Simulation summary

Ba₂Hf₂O₉SrTi (Cmmm, no. 65) | HSEsol (remark: doubtful: it includes the strain energy of another functional's geometry) | energy of mixing from Ba2SrTi3O9 and Ba2SrHf3O9 in the Cmmm structure: 4.770 meV/atom
GeBi2Se2Te2 (R3m), sheet, 1 layer | HSEsol (remark: doubtful) | electron affinity: 4.23 eV
ordered HfSn₀.₅Si₀.₅O₄ (I4̄m2, no. 119), Y substituting for Hf (4-fold site), on 1 of 4 sublattice sites | PBEsol | lattice constant a: 6.773 Å | lattice constant c: 6.398 Å | mean distance from the doped site to its 4 nearest neighbours: 2.149 Å | change in volume per atom: 3.374 %
ordered Cd₀.₈Zn₀.₂Te (Imm2, no. 44), (100)-oriented surface, t_film = 4.6 Å | PBE | ionization potential: 5.41 eV
ordered CdSe₀.₅Te₀.₅ (P3m1, no. 156), (112̄0)-oriented surface, t_film = 9.1 Å | PBE | surface energy: 0.17 J/m²
C₂Hf₃N (I4/mmm, no. 139), (110)-oriented surface, t_film = 9.1 Å | PBEsol | density of states within about 0.2 eV of the Fermi level: 0.203 states/eV per atom
HfSSe (P-3m1), neutral Se vacancy, 24-atom cell, from the pure elements | PET-OMat-S+D3(BJ) (machine-learned potential) | formation energy: 3.48 eV
full-Heusler Fe₂SnTi, Nb substituting for Ti, with 12.5% niobium | PBEsol | density of states within about 0.4 eV of the Fermi level: 0.450 states/eV per atom